Simulation summary

| formula | space group | case | functional | remark | result |
|---|---|---|---|---|---|
| potassium sodium indium phosphide (K$_2$NaInP$_2$) | C2/c, monoclinic | substitutional Sn impurity at the In site, 1 of 4 replaced | PBE | - | energy of substitution 0.77 eV |
| GeN$_4$Si$_2$ | Pm, monoclinic | neutral vacant N site (site 7 of 8), 28-site supercell | LDA | - | calculated largest gap near E$_F$ 1.012 eV; calculated E$_{LUMO}$ − E$_{HOMO}$ 0.000 eV |
| Hf$_3$N$_8$Si$_3$ | R3, rhombohedral | neutral vacant Si site, 28-site supercell | PBEsol | - | average displacement of first-nearest-neighbor atoms away from the defect site 0.347 Å; maximum host-atom displacement Δr$_{max}$ 0.702 Å |
| ordered Ba$_{0.5}$Sr$_{0.5}$O$_2$(100) surface | Pmn2$_1$, orthorhombic | d$_{slab}$ = 7.6 Å | PBEsol | - | electron affinity 0.98 eV |
| LaYO3 | P3m1 | (11-20) surface, 7.6 Å film | PBE0@PBE | - | calculated smallest direct gap 5.286 eV |
| As$_2$Ga$_4$NP | I$\bar{4}$, tetragonal | substitutional Si impurity at the N site, 1 of 4 replaced | PBE | doubtful: it includes the strain energy of another functional's geometry | energy of substitution 1.18 eV |
| hafnium oxide (HfO$_2$) | - | slab cut parallel to the (001) plane, thickness ≈ 10 Å, Se substituted for the outermost O | LDA | - | calculated bandgap energy 2.01 eV |
| Ge$_5$PbSi$_4$ | I$\bar{4}$m2, tetragonal | substitutional As impurity at the Ge site (site 1 of 3), 1 of 25 replaced | PBE | - | density of states N(E) averaged over approximately E$_F$ ± 0.4 eV 0.150 states/eV per atom |
| Ti-Co-Ga compound TiCoGa$_5$ | P4/mmm, tetragonal | neutral Ga interstitial, 28-site supercell | PBE | - | maximum host-atom displacement Δr$_{max}$ 0.183 Å |
| Mo$_3$S$_6$Te$_2$W | Pm, monoclinic | - | r²SCAN | doubtful: it includes the strain energy of another functional's geometry | mixing enthalpy with respect to Pmm2 WMo$_3$Te$_8$ and Pmm2 WMo$_3$S$_8$ 23.88 meV per atom |
| gadolinium yttrium bromide (GdYBr$_6$) | C2, monoclinic | - | SevenNet-0 (machine-learned potential) | doubtful: it includes the strain energy of another functional's geometry | ΔE$_f$ -2.04 eV per atom |
| GeSb$_2$Se$_2$Te$_2$ | R3m, rhombohedral | substitutional Bi impurity at the Sb site (site 2 of 2), 1 of 8 replaced | rev-vdW-DF2 | - | lattice constant a 4.173 Å; c lattice constant 39.93 Å; ⟨d$_{NN}$⟩ (dopant site, 6-fold coordination) 3.051 Å; relative change in volume per atom 0.657 % |